crystal; symmetry; theory; volume-normalized absorption cross section of a small nanosphere in water (400–700 nm) [μm²/μm³]; volume-normalized absorption cross section of a small nanosphere in water (700–1350 nm) [μm²/μm³]
orthorhombic ScMg5Ag6; Immm; r2SCAN; 19; 2.9
Sc4InN3; P63/mmc; r2SCAN; 22; 9.2
La3Ni8In; R3m; r2SCAN; 13; 4.4
tetragonal ordered ScSe0.8S0.2; I4/m; r2SCAN; 34; 9.8